Computed values

Crystal; Case; Method; Remark; Result
α-cristobalite SiO2(101) with a single-silanol surface concentration of 4.9 × 10¹⁴ cm⁻²; reaction O-H* + SiCl4 + NMe3 → O-SiCl3* + NMe3·HCl (first ligand exchange), periodic cell with a 1.63 nm² cross section; HSE06-D3(BJ)//r²SCAN+rVV10; "r2SCAN+rVV10 missed its lab check on barriers; a lower path may exist"; "reaction barrier with respect to the adsorbed initial state 0.78 eV; energy of the activated complex with the isolated reactants taken as zero -0.64 eV; reverse activation barrier Ea,r with respect to the adsorbed products 2.05 eV; overall barrier for reaction and desorption, taken as the largest uphill energy difference from any earlier to any later state 1.46 eV"
2H-MoTe2 (P63/mmc) with F on 2.08% of the Te sites (5.4×10²⁰ cm⁻³); bulk layered crystal, periodic array of neutral dopants, at the undoped r2SCAN+rVV10 lattice, a competing form, site symmetry 3m; r²SCAN+rVV10; not checked against measurements; "energy relative to the preferred form with site symmetry m 0.18 eV; average F nearest-neighbor distance 2.279 Å; F off-centering distance 0.59 Å; total spin moment per impurity 0.98 μB"